First-principles data

Compound; Symmetry; Case; Theory; Remark; Result; measured
AlCu2Ni; No. 216; pressurized to 1.5 GPa; EAM (force field); -; min. optical phonon freq. at Γ (imag. as negative) 173.8 1/cm; -
LiNa2NbO4; No. 187; -; SevenNet-l3i5 (machine-learned potential); -; min. optical phonon freq. at Γ (imag. as negative) -94.50 1/cm; -
ordered W0.5Mo0.5N; No. 25; -; SevenNet-l3i5 (machine-learned potential); -; min. optical phonon freq. at Γ (imag. as negative) 39.50 1/cm; -
N2NbZr; No. 187; -; DFT-PBEsol; -; min. optical phonon freq. at Γ (imag. as negative) 167.4 1/cm; -
RbCdF3; Pm-3m; -; SevenNet-0 (machine-learned potential); -; min. optical phonon freq. at Γ (imag. as negative) 55.99 1/cm; -
antiperovskite Cr3GaN; No. 221; biaxial ε∥ = -1.2%, (001) plane; DFT-PBE; -; min. optical phonon freq. at Γ (imag. as negative) 97.09 1/cm; -
β-InSe; -; biaxial ε∥ = -0.8%, (0001) plane; DFT (LDA); -; min. optical phonon freq. at Γ (imag. as negative) 17.32 1/cm; -
ordered TiTe0.25Se0.75; No. 187; -; DFT-PBE; -; min. optical phonon freq. at Γ (imag. as negative) 93.83 1/cm; -
Au3Ba2O8Sb3; No. 155; -; MACE-MPA-0 (machine-learned potential); -; min. optical phonon freq. at Γ (imag. as negative) -190.4 1/cm; -
Ir2Si2Y; No. 139; -; DFT-PBE; -; min. optical phonon freq. at Γ (imag. as negative) 105.1 1/cm; -
Na3PS4; No. 114; -; DFT (LDA); -; "min. optical phonon freq. at Γ (imag. as negative) 19.36 1/cm; direction-averaged optical dielectric constant 4.558"; -
CdS2Sn; No. 123; -; DFT-PBEsol; -; min. optical phonon freq. at Γ (imag. as negative) 51.14 1/cm; -
otavite (CCdO3); No. 167; -; DFT-PBEsol; -; "min. optical phonon freq. at Γ (imag. as negative) 89.07 1/cm; direction-averaged optical dielectric constant 3.387; direction-averaged n(0) 1.840; optical anisotropy Δn (ne − no) -0.256"; refractive index = 1.828 (calcite type, at 589 nm, in the basal plane)
W4S3O5; -; sheet; DFT-r2SCAN; -; min. optical phonon freq. at Γ (imag. as negative) 154.4 1/cm; -
InLi7O4; No. 12; -; MACE-MPA-0 (machine-learned potential); -; min. optical phonon freq. at Γ (imag. as negative) -204.2 1/cm; -
Ge4IrNi3; No. 11; -; MACE-MPA-0 (machine-learned potential); -; min. optical phonon freq. at Γ (imag. as negative) 67.36 1/cm; -
ordered AgAl0.5Ga0.5S2; No. 82; -; DFT (LDA); -; min. optical phonon freq. at Γ (imag. as negative) 35.51 1/cm; -
Al9NbZr2; No. 12; -; MACE-MPA-0 (machine-learned potential); -; min. optical phonon freq. at Γ (imag. as negative) 135.3 1/cm; -
CoNiRuSi6; No. 156; -; PET-OMat-S (machine-learned potential); -; min. optical phonon freq. at Γ (imag. as negative) 81.54 1/cm; -
Ni2RuSn; No. 225; -; MACE-MPA-0 (machine-learned potential); -; min. optical phonon freq. at Γ (imag. as negative) 116.2 1/cm; -
BaHI; No. 129; -; DFT (LDA); -; "min. optical phonon freq. at Γ (imag. as negative) 64.60 1/cm; direction-averaged optical dielectric constant 5.019; direction-averaged n(0) 2.240; optical anisotropy Δn (ne − no) 0.011"; -
AsB3P2; No. 119; uniaxial strain ∥ [100]: -0.5%; MACE-MPA-0+D3(BJ) (machine-learned potential); -; min. optical phonon freq. at Γ (imag. as negative) 192.2 1/cm; -
Pt2S6Sn; No. 164; -; rev-vdW-DF2; -; min. optical phonon freq. at Γ (imag. as negative) 27.89 1/cm; -
ScNbC2; P4/mmm; -; DFT-PBEsol; -; min. optical phonon freq. at Γ (imag. as negative) 221.6 1/cm; -
AsAu3ClCs; No. 156; -; PET-MAD-S 1.6+D3(BJ) (machine-learned potential); doubtful: it relaxed to a cell whose proportions differ from the given one's by over 8%; min. optical phonon freq. at Γ (imag. as negative) 31.02 1/cm; -
In2GaAlO6; P-6m2; -; SevenNet-0 (machine-learned potential); -; min. optical phonon freq. at Γ (imag. as negative) 82.70 1/cm; -
GdFeO3-type BaS3Zr; -; -; DFT-PBEsol; -; min. optical phonon freq. at Γ (imag. as negative) 50.67 1/cm; -
AlCuTi2; No. 123; -; PET-OMat-S (machine-learned potential); -; min. optical phonon freq. at Γ (imag. as negative) 151.1 1/cm; -
C5Si3V2; No. 156; -; MACE-MPA-0 (machine-learned potential); -; min. optical phonon freq. at Γ (imag. as negative) 97.46 1/cm; -
K2GeAs2; Ibam; -; PET-OMAD-S (machine-learned potential); -; min. optical phonon freq. at Γ (imag. as negative) 61.28 1/cm; -
Zn2SnS3; P-3m1; -; DFT-PBEsol; -; min. optical phonon freq. at Γ (imag. as negative) 51.88 1/cm; -
Pb3SSe2; No. 164; -; DFT-PBEsol; -; min. optical phonon freq. at Γ (imag. as negative) 46.40 1/cm; -